| Crystal | Symmetry | System | Method | Remark | Result |
|---|---|---|---|---|---|
| Li2AgBiF6 | R3 | - | DD-RSH-CAM+SOC | - | calculated minimum direct band gap 7.642 eV |
| TiRh5 | #65 | +2% [001] uniaxial strain | r²SCAN+SOC | - | average volume per atom 14 Å³ per atom |
| Mo2Ga | #139 | - | GGA-PBEsol | - | average volume per atom 15 Å³ per atom |
| ordered ZnSe0.25Te0.75 | #38 | - | r²SCAN | - | average volume per atom 27 Å³ per atom |
| Sc6In2O | #225 | - | HSEsol | - | average DOS within approximately ±0.2 eV of the Fermi level 0.855 states/eV per atom |
| WGaAl2 | I4/mmm | - | HSE | - | average volume per atom 15 Å³ per atom |
| β-silver aluminate | - | +3.6% [001]/[010] shear strain | DD-RSH-CAM | doubtful: differences from other cells or methods may come from unequal k-meshes, smearings or other settings | calculated minimum direct band gap 4.270 eV |
| Au2AgIn2Sn | #115 | (001) biaxial strain, ε = -0.75% | r²SCAN+SOC | - | average volume per atom 23 Å³ per atom |
| LiSr2AsO | #123 | - | r²SCAN+rVV10 | doubtful: the gap is so narrow that the bands may be inverted | average electron effective mass 0.19 m_0 |
| WNbC2 | #157 | - | GGA-PBEsol | - | average volume per atom 11 Å³ per atom |
| K2ThBr6 | #162 | -1% [11-20] uniaxial strain | PET-OMat-S+D3(BJ) (machine-learned potential) | - | E(ε) − E(0) 0.171 meV per atom; uniaxial normal stress (compression negative) -0.134 GPa |
| NiAgC4N4 | #63 | - | rVV10 | - | magnetic moment per atom 0.1 μB/atom |
| ordered Mg0.25Cd0.75S | #12 | - | TM | - | calculated band gap E_g 0.9 eV |
| TaW2N3 | #155 | - | PET-OMat-S (machine-learned potential) | - | average volume per atom 11 Å³ per atom |
| TiOsGa2 | F-43m | - | BEEF-vdW | - | heat of formation -0.2 eV per atom |
| Mg3Zn2Se5 | I-4m2 | +3% uniaxial strain along [110] | r²SCAN | - | average Poisson strain -1.141 % |
| MgScPtAu | #216 | - | optPBE-vdW | without LO-TO splitting | highest phonon wavenumber at q = 0 (without LO–TO splitting) 256 cm-1 |
| Zn2Sn2Bi3As | #5 | - | PET-MAD-S 1.6 (machine-learned potential) | - | Debye temperature Θ_D from the average sound velocity 182.5 K |
| ordered BaZr0.5Ti0.5O3 | #225 | - | r²SCAN | - | mass density 6.162 g/cm³; avg. NN distance r_NN 2.181 Å; cell parameter a 8.191 Å; ⟨d_NN⟩ (Ba site, 5-fold coordination) 2.896 Å |
| Na2GeClBr3 | Immm | - | BEEF-vdW | - | average volume per atom 32 Å³ per atom |
| CsNaSe | #129 | - | r²SCAN | without LO-TO splitting | highest phonon wavenumber at q = 0 (without LO–TO splitting) 191 cm-1 |
| NbSiC | P4/nmm | - | HSE | - | average DOS within approximately ±0.2 eV of the Fermi level 0.404 states/eV per atom |
| TaMoAs2 | #44 | - | r²SCAN | - | average volume per atom 17 Å³ per atom |
| Au2GeSb | R-3m | - | GGA-PBEsol | - | lowest optical phonon frequency at Γ (imaginary shown as negative) 85.28 cm-1 |